At the r2SCAN level, orthorhombic TaWAs<sub>2</sub> [Pmm2] (-2.4% biaxial strain in the (100) plane) shows a unit-cell parameter a of 3.453 angstrom, a lattice parameter b of 3.308 angstrom, a unit cell dimension c of 5.710 angstrom, a density of 13.10 g/cm^3, a ⟨d<sub>NN</sub>⟩ of 2.545 angstrom and a shortest W–neighbor distance in the first coordination shell of 2.535 angstrom.